crystal  space group  system  theory  remark  result
hexagonal BaNbB₄  P6/mmm  -  DFT (LDA)  -  electronic density of states near the Fermi level (within about 0.2 eV) 0.299 states/eV per atom
tetragonal WRh₂  I4/mmm  -  DFT-HSE06  -  electronic density of states near the Fermi level (within about 0.2 eV) 0.516 states/eV per atom; mean Fermi velocity ⟨vF⟩ 7.395 10⁵ m/s; polycrystalline shear modulus in the Voigt-Reuss-Hill approximation 145.7 GPa; Hill Young's modulus EH 375.5 GPa; elastic constant C11 558.5 GPa; elastic constant C12 139.7 GPa
cubic tantalum mononitride  -  -  DFT-PBEsol  -  electronic density of states near the Fermi level (within about 0.2 eV) 0.412 states/eV per atom
MoMn2Ga  Fm-3m  -  WC  doubtful  electronic density of states near the Fermi level (within about 0.2 eV) 1.096 states/eV per atom; mean Fermi velocity ⟨vF⟩ 1.959 10⁵ m/s; near-EF spin polarization -5.97 %; maximum site-projected spin moment 2.731 μB
1T-zirconium(IV) telluride  -  -  optPBE-vdW  -  electronic density of states near the Fermi level (within about 0.2 eV) 0.306 states/eV per atom; mean Fermi velocity ⟨vF⟩ 4.016 10⁵ m/s
BaCu4As2  R-3m  -1.6% biaxial strain in the (0001) plane  DFT (LDA)  -  electronic density of states near the Fermi level (within about 0.2 eV) 0.293 states/eV per atom
tetragonal TiPd₂  I4/mmm  +3% uniaxial strain along [100]  HSE12s  -  electronic density of states near the Fermi level (within about 0.2 eV) 0.404 states/eV per atom; mean Fermi velocity ⟨vF⟩ 4.674 10⁵ m/s
rhombohedral Al₄N₂PAs  R3m  -  DFT-PBEsol  -  electronic density of states near the Fermi level (within about 0.2 eV) 0.128 states/eV per atom
hexagonal Ta₆CuP₂  P6̄2m  -  TM  -  electronic density of states near the Fermi level (within about 0.2 eV) 0.712 states/eV per atom
FeB-type titanium monoboride  -  -  DFT (LDA)  -  electronic density of states near the Fermi level (within about 0.2 eV) 0.518 states/eV per atom
WNi2  Cmcm  +2% biaxial strain in the (001) plane, other dimensions held  DFT-r2SCAN  -  electronic density of states near the Fermi level (within about 0.2 eV) 0.731 states/eV per atom; E_strained − E_unstrained 18.05 meV atom⁻¹; avg. in-plane stress (+ = tension) 11.65 GPa
Hf3Nb  Cmcm  -  DFT-PBEsol  doubtful  electronic density of states near the Fermi level (within about 0.2 eV) 0.990 states/eV per atom